| formula | symmetry | method | result |
|---|---|---|---|
| K4HfTe4 | P42/nmc | r2SCAN+rVV10 | band centre from the valence band top (filled shells, Te 5p) -1.10 eV |
| Cs3BiSc2Te6 | C2/m | r2SCAN+rVV10 | band centre from the valence band top (filled shells, Sc 3d) -1.60 eV; electrons per atom (filled shells, Te 5s) 1.8; band centre from the valence band top (filled shells, Te 5s) -10.09 eV; electrons per atom (filled shells, Te 5p) 4.8; band centre from the valence band top (filled shells, Te 5p) -1.57 eV |
| Cs2KLaBr6 | P21/c | r2SCAN+rVV10 | band centre from the valence band top (filled shells, La 4f) -0.39 eV; electrons per atom (filled shells, Br 4p) 5.6; band centre from the valence band top (filled shells, Br 4p) -0.65 eV |
| YAgSeS | Cmm2 | DFT (r2SCAN) | band centre from the valence band top (filled shells, S 3p) -3.00 eV |
| Pr2TeS2 | P-3m1 | r2SCAN+rVV10 | band centre from the valence band top (filled shells, S 3p) -2.31 eV |
| PdSnSe4 | C2/m | r2SCAN+rVV10 | band centre from the valence band top (filled shells, Se 4p) -3.13 eV |
| AgBiS2 | R-3m | DFT (r2SCAN) | band centre from the valence band top (filled shells, S 3p) -3.10 eV |
| BaNd2ZnS5 | I4/mcm | DFT (r2SCAN) | band centre from the valence band top (filled shells, S 3p) -2.15 eV |